DFT results

Q: What does DFT-PBE give for tetragonal Sr2TiRuO6 [I4/m, no. 87]?
A: The ΔEf is -2.50 eV per atom.

In the lab, FeAs (westerveldite, Pnma) shows a formation enthalpy of -43.51 kJ/mol, or -0.2255 eV/atom (298.15 K).
Q: What does AM05 give for cubic FeAs [Fm-3m, no. 225] (remark: not the ground state; doubtful: it includes the strain energy of another functional's geometry)?
A: The ΔEf is 0.31 eV per atom.

Task: estimate the DFT-PBEsol result for tetragonal Na6O2BrI [P4/mmm, no. 123] (remark: doubtful: it includes the strain energy of another functional's geometry).
Answer: ΔEf -1.38 eV per atom

Q: What does DFT-PBE give for rhombohedral MgPtO2 [R-3m, no. 166]?
A: The ΔEf is -0.90 eV per atom.